{"compound": "Ca1 Cu4 Pt1", "space_group": "#187", "method": "r²SCAN", "enthalpy of formation [eV per atom]": -0.32}
{"compound": "PbCdI4", "space_group": "P21/c", "method": "r²SCAN+rVV10", "B0 [GPa]": 13}